First-principles data

Calculations on Sn$_{2}$SSe$_{3}$ in Pm with r2SCAN+D3(BJ) yield a computed smallest direct gap of 1.154 eV.
Calculations on SrHfV$_{2}$O$_{8}$ in P$\bar{3}$m1 with DD-r2SCANH yield a computed smallest direct gap of 5.913 eV.